First-principles data

Ba-Mg-Ag compound BaMg4Ag4 (space group I4/m, #87) by DFT-r2SCAN → CIELAB lightness L* 87, color coordinate a* 0.00, color parameter b* 2, metric chroma C*_ab 2